Simulation summary

| Crystal | Space group | System | Theory | Shortest H-Cu interatomic distance [Å] |
|---|---|---|---|---|
| Cu | Fm3̄m | interstitial H paired with Mo substituting for Cu, 108-site supercell, 4.04 Å apart, sharing 1 host neighbour, H beside 6 Cu | r2SCAN meta-GGA | 1.81 |